Calculated properties

Task: estimate the r²SCAN molecular dynamics result for one impact of a neutral 35 eV Ar atom on F-passivated 2×1 Si(100) surface with each dimer atom capped by a single F (incident along the normal, aimed at a point 0.1 Å from the highest Si atom, on a line that passes 0.59 Å from F 1.5 Å above the top and 0.10 Å from Si at the top, slab at 0 K) (remark: one trajectory, not a mean).
Answer: kinetic energy of the retained atoms at the end of the 378 fs run 8.74 eV, final potential energy gain after 378 fs 12.95 eV and energy transferred to the surrounding solid, modelled by damping, over the full 378 fs trajectory 12.40 eV

Q: What does r²SCAN molecular dynamics give for one impact of a neutral 6.8 eV Xe atom on Pt(111) without adsorbates (incidence angle 30° from the surface normal, impact parameters 1.11 and 1.77 Å to two top-layer Pt atoms, slab at 0 K) (remark: one trajectory, not a mean)?
A: The kinetic energy of the retained atoms at the end of the 418 fs run is 1.94 eV, the final potential energy gain after 418 fs is 1.41 eV and the energy transferred to the surrounding solid, modelled by damping, over the full 418 fs trajectory is 1.54 eV.

Task: estimate the r²SCAN molecular dynamics result for one impact of a neutral 15 eV He atom on W(100) without adsorbates (incident along the normal, on a line that passes 0.77 Å from W at the top and 1.23 Å from W 1.5 Å below the top, slab at 0 K) (remark: one trajectory, not a mean).
Answer: kinetic energy of the retained atoms at the end of the 99 fs run 0.25 eV, final potential energy gain after 99 fs 0.55 eV and energy transferred to the surrounding solid, modelled by damping, over the full 99 fs trajectory 0.01 eV

Task: estimate the r²SCAN molecular dynamics result for one impact of a neutral 5 eV F atom on fluorinated monoclinic HfO2(-111), with 18.3 F per nm² (incident along the normal, on a line that passes 1.14 Å from F 1.0 Å above the top and 1.30 Å from Hf 0.5 Å below the top, slab at 0 K) (remark: the total energy wasn't well conserved; one trajectory, not a mean).
Answer: kinetic energy of the retained atoms at the end of the 238 fs run 2.67 eV, final potential energy gain after 238 fs 1.59 eV and energy transferred to the surrounding solid, modelled by damping, over the full 238 fs trajectory 1.01 eV

Q: What does r²SCAN molecular dynamics give for one impact of a neutral 14 eV Ar atom on graphite(0001) slab (incidence angle 60° from the surface normal, impact parameters 1.42 and 1.17 Å to two top-layer C atoms, slab at 0 K) (remark: one trajectory, not a mean)?
A: The kinetic energy of the retained atoms at the end of the 197 fs run is 2.36 eV, the final potential energy gain after 197 fs is 1.31 eV and the energy transferred to the surrounding solid, modelled by damping, over the full 197 fs trajectory is 0.87 eV.

Q: What does r²SCAN molecular dynamics give for one impact of a neutral 25 eV Ar atom on (100) face of Si0.5Ge0.5 with a dimer reconstruction of 2×1 periodicity and one chemisorbed chlorine per dimer atom (incident along the normal, on a line that passes 0.53 Å from Cl 2.0 Å above the top and 1.22 Å from Ge at the top, slab at 0 K) (remark: one trajectory, not a mean)?
A: The kinetic energy of the retained atoms at the end of the 344 fs run is 5.60 eV, the final potential energy gain after 344 fs is 12.01 eV and the energy transferred to the surrounding solid, modelled by damping, over the full 344 fs trajectory is 3.85 eV.

Q: What does r²SCAN molecular dynamics give for one impact of a neutral 25 eV He atom on one-layer-thick 2D MoS2 (incident along the normal, on a line that passes 1.44 Å from S at the top and 1.89 Å from S at the top, slab at 0 K) (remark: one trajectory, not a mean)?
A: The kinetic energy of the retained atoms at the end of the 91 fs run is 0.33 eV, the final potential energy gain after 91 fs is 0.47 eV and the energy transferred to the surrounding solid, modelled by damping, over the full 91 fs trajectory is 0.00 eV.